DFT results

We ran GGA-PBEsol on the band of the Si-O stretch of O bonded to Si and Zn (one mode per cell) at the reacting site after the step Zn-O-H* + HfCl4 → Zn-O-HfCl3* + HCl (earlier: ZnMe2 binds at O-H and loses Me as CH4, then H2O replaces the grafted group's Me with OH, releasing CH4) on α-cristobalite SiO2(101) slab bearing 4.9 single silanols (≡Si-OH) per square nanometer of surface (lateral cell size 1.6 nm²) (remark: not checked against measurements; the product may have lower forms; rough, from few k-points) and found that its IIR per cell (in-plane, x + y) is 290 km/mol. We ran GGA-PBEsol on the band of the umbrella of CH3 bonded to C (6 modes per cell) at the reacting site after the step Si-H* + Mo(NtBu)2(NMe2)2 → Si-Mo(NtBu)2(NMe2)* + HNMe2 on Si(100)-(2×1), with one H on each dimer atom (1.2 nm² cell) (remark: not checked against measurements; the product may have lower forms; rough, from few k-points) and found that its IIR per cell (in-plane, x + y) is 50 km/mol.